Simulation summary

hexagonal Ca6Sn2Ge [P-62m] was studied in r2SCAN, where its EFG tensor eigenvalue Vzz for Sn equals 3.04 ×10²¹ V/m², its EFG asymmetry (Sn) equals 0.00, its EFG tensor eigenvalue Vzz for Ge equals -6.71 ×10²¹ V/m², its EFG asymmetry (Ge) equals 0.00, its Ge quadrupolar coupling constant CQ (absolute value) equals 31.8 MHz and its highest NQR transition frequency for Ge equals 5.30 MHz.